Computed values

1. orthorhombic IrPt3Si2 in Pmmm, #47, (012) facet: r2SCAN E_surf 2.10 J/m^2